At the r²SCAN level, I at a vacancy trap site in palladium (Fm-3m) (iodine uptake from gaseous I2 at a site bordered by 12 Pd, counting the cost of creating the vacancy) (remark: not checked against measurements; run without spin, though r2SCAN would give the crystal moments) shows a heat of solution without zero-point correction of 0.56 eV and an E_sol (with ZPE) of 0.57 eV.

According to LC-ωPBE-D3(BJ)/SMD//B3LYP-D4, the aqueous cleavage of the Si-Si bond of SiH(OSiH3)(SiH3)-SiH3 (a cluster model of silicon's native oxide) by acid hydrolysis with H3O⁺ (3 extra explicit H2O, [etchant] = 1 M, direct route, no adduct) (remark: this method missed its lab check; probably too high, as the hydronium must stay beside the bond) has a ΔG of the reactant complex vs. separated reactants (25 °C) of 42.5 kJ mol⁻¹, a free energy of activation (ΔG‡) measured from the separate reactants for Si-Si bond rupture accompanied by Si-O bond formation and 2 hydrogen transfers at 25 °C of 172.3 kJ mol⁻¹ and a ΔG of the product complex vs. separated reactants (25 °C) of -40.7 kJ mol⁻¹.

At the HSE06 level, the H-Ge pair (H(i)–Ge(Al)) in aluminum nitride (charge +1, spin 1/2, about Cs symmetry, nucleus: H with 3 Al at 1.93 to 1.99 Å and 3 N at 2.10 to 2.16 Å, part of the defect and with the most spin) (remark: this charge is never the stable one) shows a ¹H A-tensor principal component of least magnitude of 1169 MHz, a ¹H A-tensor principal component of second-largest magnitude of 1172 MHz and a ¹H principal hyperfine coupling constant (largest in magnitude) of 1172 MHz.

According to ωB97M-V/SMD//B3LYP-D4, F⁻-mediated splitting of Si(GeH3)(OH)2-GeH3 (SiGe model cluster) at its Si–Ge bond under aqueous conditions (1 M etchant, 2 more waters treated explicitly, associative channel) (remark: this method missed its lab check) has a ΔG of the product complex vs. separated reactants (25 °C) of -77.6 kJ mol⁻¹.

At the ωB97M-V//ωB97X-D3(BJ) level, the reactant complex of the gas-phase abstraction Ru(CH2CHCHCH2)(PhEt) + NH2 → Ru(cyclo[C(CH2CH2)CHCHCHCHCH])(CH2CHCHCH2) + NH3 (doublet; PhEt: ethylbenzene) (remark: not checked against measurements) shows a relative enthalpy ΔH at 298 K (isolated reactants taken as zero) of -18.4 kJ mol⁻¹.

According to r²SCAN, Ga diffusion along the symmetrical [1-10] tilt boundary (Σ = 3, (111) boundary plane) in face-centred cubic Cu (remark: this method missed its lab check) has a [1-10] diffusion activation energy, migration plus any defect formation of 1.85 eV, a [11-2] diffusion activation energy, migration plus any defect formation of 1.85 eV, a change in diffusion activation energy from bulk to boundary (direction of lowest activation energy) of -0.02 eV and an E_a,gb(min) − E_a,bulk + ΔE_seg of -0.02 eV.

According to optB88-vdW//rev-vdW-DF2, the reaction AlH(Cp)* → AlH* + (Cp)* on Al/Cu-terminated θ-CuAl2(101) (remark: the same calculation in rev-vdW-DF2 missed its lab check; DFT didn't follow the whole path) has an E_a from the adsorbed reactant of 0.72 eV.

At the rev-vdW-DF2 level, solid La(hmds)(C5Me5)2 (molecular crystal, space group P-3, Z = 6 in the primitive cell) (remark: this method missed its lab check on differences between like compounds; this functional's sublimation energies depend on the pseudopotentials) shows a sublimation energy at 0 K without ZPE of 150.2 kJ mol⁻¹, an estimated sublimation enthalpy ΔH_sub at 298 K (static ΔE_sub − 2RT) of 145.2 kJ mol⁻¹, a negative of the intermolecular contribution to the lattice energy (−U_inter) of 157.9 kJ mol⁻¹ and a ΔE_intra (crystal conformation → relaxed gas-phase conformation) of -7.7 kJ mol⁻¹.

According to r2SCAN on HSE06 geometries, the Zn-W pair (ZnGa–WIn) in IGZO (P2/m) (Ga and Zn ordered in rows, charge +1, spin 1/2, on the In site with 6 O at a mean 2.19 Å, about C1 symmetry, nucleus: Ga with 5 O at 1.86 to 2.12 Å, 3.64 Å from the atom with the most spin) (remark: the isotropic part lacks core polarization; in a test radical the isotropic part was over 25% off the all-electron value) has a ⁶⁹Ga isotropic hyperfine coupling of 38.9 MHz and a ⁶⁹Ga anisotropic hyperfine parameter b (A∥ = a + 2b) of 1.44 MHz.

At the rev-vdW-DF2 level, the band of the Hf-O stretch of O bonded to Hf and two Zr (one mode per cell) at the reacting site after the step O-H* + HfCl4 → O-HfCl3* + HCl on hydroxylated monoclinic ZrO2(-111) slab carrying 4.5 bridging OH groups per square nanometer (1.3 nm² surface cell) (remark: not checked against measurements; the product may have lower forms) shows a per-cell infrared absorption intensity for light polarized normal to the surface of 100 km/mol.

According to PBEsol on HSE06 geometries, the vacancy-Mg pair (VAs–MgGa) in gallium arsenide (charge +1, spin 1/2, about C3v symmetry, nucleus: As with 4 Ga at 2.45 to 2.46 Å, 6.03 Å from the atom with the most spin, mean of 6 alike) (remark: this charge is never the stable one; not fully relaxed; the isotropic part lacks core polarization; in a test radical the isotropic part was over 25% off the all-electron value) has a Fermi contact hyperfine constant of ⁷⁵As of 17.2 MHz and an axial component T of the As-75 hyperfine tensor (A∥ = a_iso + 2T) of 1.38 MHz.

According to rev-vdW-DF2, an ordered monolayer of the phosphonic acid C7H9O3P (R-PO(OH)2 → RPO3H* + H*, R = benzyl, H* on a surface anion) on pristine m-WO3(001) (Γ = 1.84 molecules nm⁻², 1/cell) (remark: this kind of calculation missed its lab check; such changes were mostly too negative; protons moved, so the layer isn't quite the equation's product) has a Φ_coated − Φ_uncoated (step in E_vac at zero band bending) of -1.34 eV.

According to ωB97X-D3(BJ), the gas-phase protolysis MoCp2Cl2 + HI → MoCpCl2I + CpH has a S(products) − S(reactants) at 298 K and 1 bar of 55.8 J/(mol K) and a ΔZPVE from reactants to products of 3.6 kJ mol⁻¹.

According to r2SCAN+rVV10, wurtzite-structure ZnS with 4.17% of its cation sites occupied by Ca (0 GPa, Zn46Ca2S48 quasirandom supercell, single configuration) has an average effective coordination number of Zn of 4.0, a mean bond length of zinc atoms of 2.330 Å, an average effective coordination number of Ca of 4.0, a mean bond length of calcium atoms of 2.630 Å, an average effective coordination number of S of 3.9 and a mean bond length of sulfur atoms of 2.335 Å.

According to rev-vdW-DF2//r2SCAN+rVV10, the GaN(0001) surface precovered with 3/4 ML NH2 and 1/4 ML NH3 atop Ga, with 1.0 HCl per nm² then adsorbed (1.05 nm² supercell) (remark: a rebuilt layer, which a real surface needn't reach; the polar slab has an unscreened field) has a change in vacuum level on surface modification, aligned to the potential in the slab interior of 0.63 eV.

According to r2SCAN+rVV10, oxygen vacancy (V_O) in the vicinity of the HfSiO4/Si(001) interface (7.1 Å into the amorphous HfSiO4 from interface 1, the upper (001) face of Si against HfSiO4, total charge 0, reaction: the O vacancy + H2 → 2 H on its cations) (remark: one path at one site in one model; not checked against measurements) has an E_TS − E_IS of 0.65 eV, an activation energy of the reverse reaction of 1.12 eV and a reaction energy (negative = exothermic) of -0.48 eV.

At the ωB97M-V/SMD//B3LYP-D4 level, the aqueous In-N bond-breaking reaction between H3PO4 and the [In(OH)3-NH2]⁻ cluster model of InN in caustic solution (microsolvated by 3 extra waters, 1 mol/L etchant, metal binds the entering ligand first) (remark: this method missed its lab check; the change with temperature is unreliable; the metal has fewer neighbors than in many solids, so may react far more easily than its film; the metal may hold too few waters; ωB97M-V's barriers on metals are below measured ones) shows a largest free energy barrier at 80 °C measured from the reactants or any preceding on- or off-pathway minimum of 50.6 kJ mol⁻¹ and a largest free energy barrier at 160 °C measured from the reactants or any preceding on- or off-pathway minimum of 51.2 kJ mol⁻¹.

At the RPBE level, a near-interface Si dangling bond with three O back-bonds at SiO2/Si-strained Si0.75Ge0.25(001) (3.6 Å into the amorphous SiO2 from interface 2, total charge 0, reaction: Si• + H2S → Si-SH + H) (remark: one path at one site in one model; not checked against measurements) shows an initial-state energy relative to the isolated neutral dangling bond and gas-phase H2S of 0.37 eV and a formation energy of the final state from the neutral dangling bond and gas-phase H2S of 0.64 eV.

According to r2SCAN-D4//ωB97X-D3(BJ), gas-phase AsH2⁺ production via e⁻ + AsH2(NiPr2) → AsH2⁺ + NiPr2 + 2e⁻ (remark: not checked against measurements) has a thermodynamic threshold energy at 0 K of 11.57 eV.

According to HSE06, oxygen vacancy in amorphous In–Hf–O (In:Hf = 5:1) (remark: a learned potential made the glass; not checked against measurements; the RPA puts such levels lower in energy; leaves out sites that trap nothing; some of its traps are shallow in r2SCAN, and may ionise in a larger cell) has a standard deviation of the ε(+2/0) transition level across defect sites of 0.35 eV, a site-to-site variation (standard deviation) of the +2/0 level, after any energetically favourable hop at each charge of 0.33 eV and a standard deviation over sites of the +2/0 transition level, both charges at one site of 0.39 eV.

At the PBE0-D3(BJ)/SMD//B3LYP-D4 with no outer waters and a literature proton hydration energy level, the loss of H⁺ from the neutral complex [Mg(SO4)(H2O)5] to give [Mg(SO4)(OH)(H2O)4]⁻ in water (ligand, in any protonation state: sulfate) (remark: the same calculation in ωB97M-V/SMD missed its lab check; the method's mean absolute error on like measurements is 4.1 log units) shows a negative base-10 logarithm of the acid dissociation constant at 25 °C of 16.0.

According to DD-PBE0 on HSE06 geometries, a Hf dopant on an Al site (HfAl) in theta-alumina (charge 0, spin 1/2, on the Al site with 6 O at a mean 1.93 Å, about Cs symmetry, nucleus: Al with 4 O at 1.76 to 1.79 Å, 3.0 Å from the atom with the most spin, mean of 2 alike) has a local spin population from Voronoi analysis of 0.086 electrons.

At the ωB97X-D3(BJ) level, the transition state of the gas-phase protolysis TaH3Cp2 + HCOOH → TaH3(HCOO)Cp + CpH (singlet PES) shows a modulus of the imaginary frequency ω‡ of 1049 cm⁻¹ and a total Hirshfeld charge of the reactant 1 fragment of 0.06 e.

According to r²SCAN, cubic SrTiO3 (Pm-3m) containing 6.2×10²⁰ cm⁻³ substitutional H on O sites (1.23% site fraction) (regularly spaced neutral dopants, constrained to the pristine r2SCAN cell) (remark: the same calculation in HSE06 missed its lab check) has a [m_opt(SOC) − m_opt(no SOC)]/m_opt(no SOC) for the rigid-band pristine host with the same number of electrons of 2 %.